| Crystal | Space group | Case | Functional | Remark | Result |
|---|---|---|---|---|---|
| tetragonal ordered Ge0.5Si2.5N4 | I-4 | uniaxial strain ∥ [110]: +1.5%, transverse dimensions constant | LDA | - | average nearest-neighbour interatomic distance 1.748 angstrom; minimum first-shell coordination distance d_min of Ge 1.829 angstrom; longest center-to-vertex distance in the Ge coordination polyhedron 1.834 angstrom |
| orthorhombic TaOS | Pmn21 | at a pressure of 1.5 GPa | PBEsol | - | cell length a 3.094 angstrom; length of lattice vector b 5.634 angstrom; lattice parameter c 5.187 angstrom; calculated density 8.411 g/cm³; average nearest-neighbour interatomic distance 2.107 angstrom; minimum first-shell coordination distance d_min of S 2.355 angstrom |
| hexagonal CdSc2SnO6 | P-6m2 | - | LDA | - | elastic stiffness coefficient c44 48.25 GPa; Poisson's ratio ν_H in the Hill approximation 0.402; polycrystalline longitudinal sound velocity 5.928 km/s; shear sound speed (polycrystalline) 2.405 km/s; θ_D from elastic constants 348.0 K |
| antiperovskite Sc3AlC | Pm-3m | - | LDA | doubtful | D(E) averaged from about 0.2 eV below to about 0.2 eV above E_F 0.227 states/eV per atom |
| tetragonal stannic selenide (SnSe2) | P42/mnm | - | PBEsol | without LO-TO splitting | highest optical phonon frequency at Γ 204 1/cm |
| orthorhombic Ta2NbW3 | Cmmm | biaxially strained by -2% in the (001) plane | PBEsol | - | computed energy gap 0.00 eV |
| CuPt-ordered In2AsSb | R3m | +1% biaxial strain in the (10-10) plane | PBEsol | - | cell volume per atom 31.8 Å³/atom |
| orthorhombic AuAlSn2O6 | Pmm2 | at a pressure of 5 GPa | PBEsol | - | cell volume per atom 12.3 Å³/atom |